{"formula": "sinoite (N2OSi2)", "case": "Co-for-Si substitution", "xc": "r2SCAN with HSE06 band edges", "remark": "this method missed its lab check on levels", "zero phonon line (hole capture at charge -2) [eV]": 3.91, "relaxation energy (hole capture at charge -2) [eV]": 0.67, "mean phonon energy (hole capture at charge -2) [meV]": 107, "lower bound on the Huang Rhys factor (hole capture at charge -2)": 6.2, "classical barrier to nonradiative capture (hole capture at charge -2) [eV]": 3.96, "emission width at 300 K (hole capture at charge -2) [eV]": 0.64}